Calculated properties

| Compound | Theory | Remark | Result |
|---|---|---|---|
| tetragonal HfSiO4 (110)/monoclinic Zn3Mo2O9 (001) stack | r2SCAN+rVV10 with HSE06 band edges | - | band offset VBM(HfSiO4) − VBM(Zn3Mo2O9) -1.07 eV; band offset CBM(HfSiO4) − CBM(Zn3Mo2O9) 1.82 eV |
| cubic Ag (100)/tetragonal CaHI (001) interface, coincidence cell 2 | r2SCAN+rVV10 | - | shortest interatomic distance across the interface 3.07 Å; interface dipole barrier 0.761 eV |
| cubic HfN (100) deposited on hexagonal BN (0001) | r2SCAN+rVV10 with HSE06 band edges | this method failed a lab check: a barrier's change between two metals on one substrate | ΦBn 0.735 eV; ΦBp 4.78 eV |
| Fm-3m Rb2S(111) on P63mc ZnO(10-10) | r2SCAN+rVV10 with HSE06 band edges | - | band offset VBM(Rb2S) − VBM(ZnO) 2.28 eV; band offset CBM(Rb2S) − CBM(ZnO) 2.72 eV |